Computed values

r2SCAN+rVV10//rev-vdW-DF2 gives C2H5(a) → CH3CH(a) + H(a) on the Al-terminated (100) face of RuAl (remark: the same calculation in rev-vdW-DF2 missed its lab check) an activation energy from the adsorbed reactant of 1.93 eV.

rev-vdW-DF2//r2SCAN+rVV10 gives the reaction O-H* + RuCp2 → O-Ru(C5H5)* + CpH (RuCp2 = bis(cyclopentadienyl)ruthenium) at a full inhibitor layer of (dimethylamino)trimethylsilane (bound by SiMe3(NMe2) + H* → SiC3H9* + C2H7N; 2.8 per nm²), less one molecule per cell, on amorphous SiO2 surface bearing 4.1 OH groups per nm² (1.45 nm² cell) (remark: not checked against measurements; one patch of a glass that a learned potential made; the slab has a lower form) an ETS relative to the separated reactants of 1.63 eV, an ETS − EIS, with the adsorbed state as initial state (IS) of 2.27 eV, a change in transition-state energy on inhibition, inhibited minus uninhibited, most favourable site on each surface of 0.99 eV, a reaction energy to the adsorbed products, relative to the separated reactants of 0.64 eV and a ΔEr for non-interacting reactants going to non-interacting products of 2.11 eV.

transition-state theory on optB88-vdW//r2SCAN+rVV10 gives the reaction O-[C3H9Si]* + Hf(NMe2)4 → O-Hf(NMe2)3* + [C3H9Si]NMe2 (Hf(NMe2)4 = tetrakis(dimethylamido)hafnium) at a full inhibitor layer of (dimethylamino)trimethylsilane (bound by SiMe3(NMe2) + H* → SiC3H9* + C2H7N; 2.0 per nm²) on β-Si3N4(0001) with 6.0 OH/nm² and 6.0 NH/nm² (1.50 nm² cell, gas at 10 Pa) (remark: not checked against measurements; from a constrained structure, not a true saddle; the slab has a lower form; with estimated vibrations) a log10(r_net / s⁻¹) per site at 150 °C, competing reactions neglected of -23.5, a log10(r_net / s⁻¹) per site at 250 °C, competing reactions neglected of -19.6 and a log10(r_net / s⁻¹) per site at 350 °C, competing reactions neglected of -16.9.

B2GP-PLYP-D3(BJ)//ωB97X-D3(BJ) predicts that cleavage of the CHF2CHF–F bond in gas-phase CHF2CHF2 (parent molecule: 1,1,2,2-tetrafluoroethane) (remark: not checked against measurements) has a bond strength (BDE, 0 K) of 4.99 eV.

ωB97X-D3(BJ) predicts that gaseous BF3(OH2)⁺ (doublet, in loosely held pieces, cation of: aquatrifluoroboron) has a zero-point energy of 0.891 eV, a minimum harmonic frequency ω_min of 61 cm-1 and a highest ν_harm of 3506 cm-1.

rev-vdW-DF2//r2SCAN+rVV10 gives the reaction SiH3CH3(g) → SiH2CH3* + H* (dissociative adsorption) at the two atoms of one dimer (bare Ge and bare Ge) on unpassivated, adsorbate-free Ge(001) surface, 2×1 (2.56 nm² cell) (remark: r2SCAN+rVV10 missed its lab check on barriers) a surface reaction barrier from the adsorbed reactant, E_act of 0.69 eV, an ETS relative to separated reactants of 0.31 eV, a reverse reaction barrier of 1.54 eV and an overall energy barrier (largest rise from any state to a later one) of 0.69 eV.

harmonic transition-state theory on optB88-vdW//rev-vdW-DF2 predicts that the reaction AlH(N(CH3)2)2* → AlH(N(CH3)2)* + N(CH3)2* on Al/Rh-terminated RhAl(110) (remark: the same calculation in rev-vdW-DF2 missed its lab check on barriers) has a log₁₀ of the forward rate constant kf (s⁻¹) at 200 °C of 4.4, a log₁₀ of the forward rate constant kf (s⁻¹) at 300 °C of 6.1, a log₁₀ of the forward rate constant kf (s⁻¹) at 400 °C of 7.3, a log10 of the reverse reaction rate per site in s⁻¹ at unit coverages and 300 °C of 10.1 and a base-10 logarithm of the reactive sticking coefficient at 300 °C of 0.0.

r2SCAN+rVV10 with HSE06 band edges predicts that a substitutional Y impurity at the Ge site in α-germanium selenide (with the pure elements as reservoirs) (remark: not converged with the cell's size; not checked against measurements) has a formation energy with the Fermi level at midgap of -3.74 eV and a favored charge state for the Fermi level at the gap center of 1 e.

r2SCAN meta-GGA predicts that an O atom (bonded to 1 In, 1 Ga and 1 Zn; 2.74 Å from the defect) at interstitial H (charge -1; as H on metal; nearest metals Ga at 1.6 Å, In at 2.9 Å, Zn at 2.9 Å, In at 3.1 Å and Zn at 3.1 Å) in amorphous InGaZnO4 of low density (4.75 g/cm³) (remark: such values missed their lab check; a learned potential made the glass; the structure isn't a minimum in HSE06; usually not the lowest form at this charge; includes a lasting rearrangement of the glass; the sign means little, as η is near 1) has a nuclear quadrupole coupling constant C_Q of ¹⁷O of -4.34 MHz and an EFG asymmetry parameter η of 0.91.

HISS gives a Se vacancy near the interface of amorphous HfO2 on monolayer WSe2 (1.6 Å into the monolayer WSe2 from interface 2, at a site bonded to 3 W) (remark: one site in one model; the same calculation in HSE06 missed its lab check) an Et − EV (0/-1, ML WSe2) of 1.14 eV and an Et − EV (-1/-2, ML WSe2) of 1.80 eV.

RPBE-D3//r2SCAN+rVV10 predicts that hydroxylated monoclinic HfO2(-111) (2.3 terminal OH and 2.3 bridging OH per nm²) with adsorbed HfBr4 (coverage 0.76 per nm², reacted: split into HfBr3 (on Hf and O) and Br (on Hf), 1 Br-Hf bond opened) (remark: not checked against measurements; other products may be lower) has a reaction energy for chemisorption from the gas, with reaction at the surface (negative = exothermic) of -2.42 eV.

BEEF-vdW on rescaled rev-vdW-DF2 geometries gives the F_Al defect 4.1 Å beneath the Al/Co-terminated (110) surface of CoAl (F relaxes off the site) (remark: the same calculation in rev-vdW-DF2 missed its lab check on pure metals) an E_sub (F from HF(g) − ½H2(g), Al to Al(s)) of 5.36 eV.

LAK on r2SCAN geometries predicts that an O atom (bonded to 2 In and 1 Zn; 3.84 Å from the defect) at interstitial H (charge -1; as a hydroxyl; nearest metals Zn at 2.4 Å, Zn at 2.5 Å, In at 2.8 Å, In at 2.9 Å and In at 2.9 Å) in amorphous 2:2:1 indium-gallium-zinc oxide (remark: such values missed their lab check; a learned potential made the glass; metals trap two of the electrons, and in HSE06 such forms are almost never as stable as charge +1; includes a lasting rearrangement of the glass) has a nuclear quadrupole coupling constant C_Q of ¹⁷O of -3.66 MHz.

BEEF-vdW on rescaled rev-vdW-DF2 geometries gives substitutional Hf at the Ta site 4.0 Å below the Al-terminated Al3Ta(110) surface (remark: the same calculation in rev-vdW-DF2 missed its lab check on pure metals) a reaction energy ΔE for host + Hf(s) → Hf-substituted host + Ta(s) of -0.13 eV.

harmonic transition-state theory on r2SCAN+rVV10//rev-vdW-DF2 predicts that SiI3* → SiI2* + I* on Ru/Si-terminated RuSi(110) with the CsCl structure (remark: the same calculation in rev-vdW-DF2 missed its lab check on barriers) has a log₁₀ of the forward rate constant kf (s⁻¹) at 200 °C of 9.4, a log₁₀ of the forward rate constant kf (s⁻¹) at 300 °C of 10.0, a log₁₀ of the forward rate constant kf (s⁻¹) at 400 °C of 10.4 and a log10 of the reverse reaction rate per site in s⁻¹ at unit coverages and 300 °C of 10.7.

RPBE predicts that sigma-5 (310)[001] symmetric tilt grain boundary in fcc Cu with Pb impurity (one solute atom per 0.81 nm²) (remark: the same calculation in r2SCAN missed its lab check) has a segregation energy at the most stable site, relative to a substitutional site in bulk Cu (negative = favorable segregation) of -1.22 eV.

r2SCAN on HSE06 geometries gives a substitutional Zn impurity at the In site complexed with the H interstitial in bixbyite indium oxide (charge +1, spin 1/2, on the In site with 6 O at a mean 2.19 Å, about C1 symmetry) a summed spin population Σρ(H) of 0.00 electrons, a summed spin population Σρ(In) of -0.03 electrons, a summed spin population Σρ(O) of 1.01 electrons and a summed spin population Σρ(Zn) of 0.01 electrons.

HSE06 (relaxed in HSE06) predicts that Cl_i defect in amorphous In-Ga-Zn oxide, cation ratio In:Ga:Zn = 1:4:1 (at a site where it rests at charge -1 as a chloride ion, with Cl bonded to Ga at 2.30 Å, In at 2.55 Å, Fermi level at the conduction band minimum, against ½Cl2) (remark: a learned potential made the glass; not checked against measurements; one site in one model; includes a lasting rearrangement of the glass) has a defect formation energy, q = -1 of -0.76 eV.

B3LYP-D4/C-PCM predicts that the intermediate in the aqueous cleavage of the Ti-N bond of Ti(OH)3-NHTi(OH)3 (a cluster model of the oxidised surface of a nitride of Ti) by NH3 (3 further explicit waters, etchant at 1 mol/L, a path on which the metal first binds the new group; at this point: with the bond whole and a new group other than water on the metal) has a d(Ti–N) for the bond to the leaving group of 2.151 Å.

PBE0-D3(BJ)//ωB97X-D3(BJ) gives the gas-phase dissociative electron attachment e⁻ + HfCp(NH2)2 → Hf(NH2)2⁻ + Cp (remark: not checked against measurements) a thermochemical onset at 0 K of 4.15 eV.

HSE06 on r2SCAN+rVV10 geometries gives Zr dopant on the Hf site at the 180° (100) domain wall in orthorhombic Pca2_1 HfO2 (with the tetragonal pattern kept and the polar layers in register, charge 0, defect at (0, 0, 0) of the non-polar parent's cell, one defect per 51 Å² of wall, wall moving with oxygen staying in its cation tetrahedron) (remark: not checked against measurements; the fixed cell favours places midway through a step; depends on the cell's width) a ΔE‡ of the domain-wall step through the defect, easier direction of 0.294 eV, a ΔE‡ of the domain-wall step through the defect, harder direction of 0.294 eV, an overall activation energy for the domain wall to cross the defect, easier direction of 0.342 eV and an overall migration barrier of the domain wall past the defect in the harder direction of 0.342 eV.

B2GP-PLYP-D3(BJ)//ωB97X-D3(BJ) predicts that the gas-phase ion-pair formation e⁻ + TiCpH → TiCp⁺ + H⁻ + e⁻ (remark: not checked against measurements) has a thermochemical onset at 0 K of 8.12 eV.

HSE06 hybrid DFT predicts that a substitutional F impurity at the O site in tetragonal hafnium silicate in I41/amd (in its lowest form at each charge) (remark: a doubtful state; not checked against measurements) has a lowest principal value of the defect elastic dipole, q = -1, Fermi energy at the valence-band maximum (expansion positive) of 3.2 eV, a middle eigenvalue of the elastic dipole tensor, charge state -1, EF at the valence band maximum (positive for lattice expansion) of 5.1 eV and an elastic dipole tensor, max. principal value (q = -1, EF at VBM, > 0 for expansion) of 17.2 eV.

PBE0-D3(BJ)//ωB97X-D3(BJ) gives gaseous RhMeCl2 (name: dichloro(methyl)rhodium) (remark: a ground state's spin is unsure) a triplet-to-singlet electronic energy change of 0.18 eV.

scalar-relativistic PBE0 gives an isolated pair of neutral Y and Nb atoms (lowest electronic state found, relative to the separate atoms) (remark: not checked against measurements) an E_int at R = 0.3 Å of 9815.3 eV, an E_int at R = 0.4 Å of 4663.4 eV, an E_int at R = 0.45 Å of 3340.6 eV, an E_int at R = 0.5 Å of 2383.0 eV, an E_int at R = 0.6 Å of 1311.3 eV and an E_int at R = 0.7 Å of 786.6 eV.

ωB97M-V//ωB97X-D3(BJ) predicts that the gas-phase dissociative electron attachment e⁻ + CH2=CMeCOOMe → CH3OC(O)CCH2⁻ + CH3 (parent molecule: methyl methacrylate) (remark: not checked against measurements) has a thermochemical onset at 0 K of 2.63 eV.

harmonic transition-state theory on RPBE//rev-vdW-DF2 predicts that the reaction SiCl2F2* → SiClF2* + Cl* on Si/Ti-terminated C54-TiSi2(131) (axes a < b < c) has a log₁₀ of the forward rate constant kf (s⁻¹) at 200 °C of 9.1, a log₁₀ of the forward rate constant kf (s⁻¹) at 300 °C of 9.7, a log₁₀ of the forward rate constant kf (s⁻¹) at 400 °C of 10.1, a log10 of the reverse reaction rate per site in s⁻¹ at unit coverages and 300 °C of -7.4 and a base-10 logarithm of the reactive sticking coefficient at 300 °C of -7.3.

rev-vdW-DF2//r2SCAN+rVV10 gives tBuOH adsorbed on amorphous Al2O3 with 7.2 OH per nm² (coverage 0.90 per nm², intact) (remark: not checked against measurements; one small patch, and a learned potential made the glass; the surface is metastable, as it has a lower form) an E_ads (negative for stable adsorption) of -1.05 eV.

r2SCAN meta-GGA gives monoclinic (P21/c) Hf0.5Zr0.5O2 with Ce on 6.25% of the cation sites (clamped to the polar phase's (001) plane at -2% biaxial strain, in its own lowest orientation, one quasi-random Hf15Zr15Ce2O64 cell) (remark: not checked against measurements) an εr^S (static, mean) of 18.9, an out-of-plane static permittivity at fixed strain, long axis along the film normal and twofold axis in plane of 16.3, an average high-frequency dielectric constant ε∞ of 4.85, an ε_min^S (static, smallest principal value) of 16.0, a second-largest principal static permittivity at constant strain of 19.8 and a largest principal static relative permittivity ε^S of 20.8.

PBEsol on r2SCAN geometries predicts that Ge_Ir at the unstable stacking fault along the 1/6[11-2] slip path on (111) in cubic iridium in Fm-3m (remark: not checked against measurements) has a segregation energy at the site closest to the fault plane (negative = bound) of -0.274 eV.

HISS gives an interstitial N2 molecule in amorphous Ga-Zn oxide (Ga:Zn = 1:5) (at a site beside a void where it rests at charge 0 as an N2 molecule, with N bonded to Zn at 2.43 Å, and N bonded to no metal, Fermi level at the conduction band minimum, against N2 gas) (remark: a learned potential made the glass; not checked against measurements; without dispersion; one site in one model) a defect formation energy, q = 0 of 1.28 eV.

LAK + Landauer transport predicts that the all-(111) fcc Rh/rock-salt TiN/fcc Rh junction with 15 atomic planes of N-terminated TiN (listed from the bottom up, matched at 9:7:9 surface cells, strained by up to 1.2%, each crystal's close-packed rows turned from the last one's by 19° then 19°, the two leads twinned) (remark: the same calculation in r2SCAN missed its lab check on sharp joins of pure metals; an idealized interface) has a RA of 2.67 fΩ m², an average probability of electron reflection of 85.6 % and a Landauer G/A of 0.3212 ×10¹⁵ S/m².